| Formula | Space group | Case | Functional | Remark | Formation energy [eV per atom] | experiment |
|---|---|---|---|---|---|---|
| Ir2CoPdSi2 | P3m1 | - | HSE06 | doubtful: it includes the strain energy of another functional's geometry | -0.5 | - |
| Zn4BiAs2 | P1 | - | PET-OMat-S (machine-learned potential) | - | 0.0 | - |
| Ga2AlB2P5 | R3m | R3m order with 36% unlike pairs | PET-OMAD-S (machine-learned potential) | - | -0.2 | - |
| Ga6AsBi5 | R3 | - | PET-OMAD-S (machine-learned potential) | - | 0.0 | - |
| LaZnAl2Ga | I4mm | - | r²SCAN | - | -0.6 | - |
| La4SbP2Se | P2/m | - | optB88-vdW | doubtful: it includes the strain energy of another functional's geometry | -1.7 | - |
| BaZnGa2Ge | I-4m2 | - | PET-MAD-S 1.6 (machine-learned potential) | - | -0.4 | - |
| ordered Hf0.25Zr0.75PtPd2 | I4/mmm | - | PBEsol | - | -0.9 | - |
| In4Hf3PbTe4 | Pm | - | rVV10 | - | 0.0 | - |
| Fe5PtNi6 | Cmmm | - | r²SCAN | doubtful: it includes the strain energy of another functional's geometry | -0.1 | - |
| BeZn5Se2Te4 | P3m1 | - | PET-MAD-S 1.6 (machine-learned potential) | - | -0.6 | - |
| L12 TiAl3 | Pm-3m | - | PBEsol | - | -0.4 | TiAl3 (I4/mmm): formation enthalpy -0.369 eV/atom |
| MnAlBSnO6 | R3 | - | PBEsol | - | -2.0 | - |
| CaZrO3 | I4/mcm | - | BLYP | - | -3.5 | CaZrO3 (Pnma): formation enthalpy -1765.2 kJ/mol (298 K) |
| BaWSe3 | Pm-3m | - | r²SCAN | - | -0.9 | - |
| NaLa2TlS4 | P2/m | - | vdW-DF-cx | doubtful: it includes the strain energy of another functional's geometry | -1.8 | - |